Calculated properties

Compound	Space group	Case	Theory	Result	expt.
hexagonal InBNAs	P-6m2	-	PBE+D4	lowest optical phonon frequency at Γ (imaginary shown as negative) -99.61 1/cm	-
wurtzite ZnS	P63mc	(10-10) in-plane biaxial strain of +1.5%, no out-of-plane cell relaxation	PBEsol	lowest optical phonon frequency at Γ (imaginary shown as negative) 71.39 1/cm; one-third of the trace of the high-frequency dielectric tensor 6.008; directionally averaged long-wavelength refractive index 2.451	unstrained ZnS (phase not stated): refractive index 2.35 (at 589 nm, 293 K); unstrained ZnS (zincblende, F-43m): electronic permittivity 5.07
trigonal Hf4Al2CN	P-3m1	-	PET-OMat-S (machine-learned potential)	lowest optical phonon frequency at Γ (imaginary shown as negative) 51.07 1/cm	-
MgGa5P4	R3m	-	GFN1-xTB (tight binding)	lowest optical phonon frequency at Γ (imaginary shown as negative) 28.08 1/cm	-
HfZrN2	P4/mmm	-	PBEsol	lowest optical phonon frequency at Γ (imaginary shown as negative) 177.4 1/cm	-
HfTiO4	P-4m2	-	MACE-MPA-0 (machine-learned potential)	lowest optical phonon frequency at Γ (imaginary shown as negative) -125.2 1/cm	-
orthorhombic SnSiO4	Cmmm	shear strain of +6.75% between the [100] and [010] directions	rigid-ion Morse (force field)	lowest optical phonon frequency at Γ (imaginary shown as negative) -215.9 1/cm	-
orthorhombic Fe2Co3Pd3	Fmmm	-	EAM (force field)	lowest optical phonon frequency at Γ (imaginary shown as negative) 67.81 1/cm	-
cubic BaSi2	P4132	-	r2SCAN	lowest optical phonon frequency at Γ (imaginary shown as negative) 58.55 1/cm	-
cubic Zr2CuSe4	Fd-3m	-	GFN1-xTB (tight binding)	lowest optical phonon frequency at Γ (imaginary shown as negative) 60.66 1/cm	-
TaB2	P63/mmc	-	r2SCAN+rVV10	lowest optical phonon frequency at Γ (imaginary shown as negative) 93.67 1/cm	-
Mn2CoCuSb2	R3m	-	PET-OMat-S (machine-learned potential)	lowest optical phonon frequency at Γ (imaginary shown as negative) 82.48 1/cm	-
cryolite-type Na3ScCl6	-	(001) in-plane biaxial strain of -2.4%, no out-of-plane cell relaxation	PBE	lowest optical phonon frequency at Γ (imaginary shown as negative) 39.86 1/cm; one-third of the trace of the high-frequency dielectric tensor 2.939	-
1T-HfSe2	P-3m1	-	r2SCAN+rVV10	lowest optical phonon frequency at Γ (imaginary shown as negative) 105.7 1/cm	-
monoclinic Pb4SnSe3Te2	Cm	-	PBE	lowest optical phonon frequency at Γ (imaginary shown as negative) -30.60 1/cm	-
cubic Al3InN4	P-43m	-	PET-OMat-S (machine-learned potential)	lowest optical phonon frequency at Γ (imaginary shown as negative) 194.7 1/cm	-
rhombohedral Cu6GaAlF12	R-3m	-	PET-MAD-S 1.6 (machine-learned potential)	lowest optical phonon frequency at Γ (imaginary shown as negative) -104.1 1/cm	-
Sn3N4	I-43d	-	PET-OMAD-S (machine-learned potential)	lowest optical phonon frequency at Γ (imaginary shown as negative) 77.86 1/cm	-
tetragonal KMgBi	P4/nmm	shear strain of +2.25% between the [100] and [001] directions	PBE	lowest optical phonon frequency at Γ (imaginary shown as negative) 52.56 1/cm	-
Ge4SSeTe2	Pm	-	PET-MAD-S 1.6 (machine-learned potential)	lowest optical phonon frequency at Γ (imaginary shown as negative) 33.77 1/cm	-
CdMgSn2O6	R3	-	MACE-MPA-0 (machine-learned potential)	lowest optical phonon frequency at Γ (imaginary shown as negative) 115.9 1/cm	-
rhombohedral BiAs	R3m	-	PBEsol	lowest optical phonon frequency at Γ (imaginary shown as negative) 91.24 1/cm	-
tetragonal SrCaRe2Bi4	P4mm	-	SevenNet-0 (machine-learned potential)	lowest optical phonon frequency at Γ (imaginary shown as negative) -70.36 1/cm	-
3C-SiC	F-43m	biaxial ε_∥ = -3%, (001) plane	SCAN	lowest optical phonon frequency at Γ (imaginary shown as negative) 817.5 1/cm	-
hexagonal VN	P63/mmc	(0001) in-plane biaxial strain of -3%, no out-of-plane cell relaxation	GFN1-xTB (tight binding)	lowest optical phonon frequency at Γ (imaginary shown as negative) 145.3 1/cm	-
rhombohedral LaSc2YO6	R32	-	MACE-MPA-0 (machine-learned potential)	lowest optical phonon frequency at Γ (imaginary shown as negative) -148.3 1/cm	-
monoclinic MgZnSn2O6	Cm	-	MACE-MPA-0+D3(BJ) (machine-learned potential)	lowest optical phonon frequency at Γ (imaginary shown as negative) 93.14 1/cm	-
HfTaC2	P4/mmm	at 10 GPa	PBE	lowest optical phonon frequency at Γ (imaginary shown as negative) 165.6 1/cm	-
rhombohedral SnGeTe2	R-3m	biaxial ε_∥ = +2.4%, (0001) plane	MACE-MPA-0 (machine-learned potential)	lowest optical phonon frequency at Γ (imaginary shown as negative) -59.70 1/cm	-
TeSeMoO9	Amm2	-	MACE-MPA-0 (machine-learned potential)	lowest optical phonon frequency at Γ (imaginary shown as negative) -344.9 1/cm	-
rhombohedral NaBiS2	R-3m	biaxial ε_∥ = -0.8%, (0001) plane	PBEsol	lowest optical phonon frequency at Γ (imaginary shown as negative) 95.69 1/cm; one-third of the trace of the high-frequency dielectric tensor 8.606; directionally averaged long-wavelength refractive index 2.934	-
tetragonal Cd2PbGeAs4	I-4	-	PET-OMat-S (machine-learned potential)	lowest optical phonon frequency at Γ (imaginary shown as negative) 36.10 1/cm	-